Within LAK, WTa4N5 (space group No. 187) (ε_[0001] = -2%, uniaxial) is found to have a D(E) averaged from about 0.2 eV below to about 0.2 eV above E_F of 0.188 states/eV per atom.
BiCuLi2 (space group No. 225) (8 GPa) was studied in DFT-LDA, where its D(E) averaged from about 0.2 eV below to about 0.2 eV above E_F equals 0.295 states/eV per atom and its mean Fermi velocity ⟨v_F⟩ equals 7.926 10⁵ m/s.
Within WC, Ni2Si (space group No. 189) (constrained to the Pt2Si lattice) is found to have a D(E) averaged from about 0.2 eV below to about 0.2 eV above E_F of 0.389 states/eV per atom.
Within LAK, NbV3C3Si (space group No. 71) is found to have a D(E) averaged from about 0.2 eV below to about 0.2 eV above E_F of 0.655 states/eV per atom.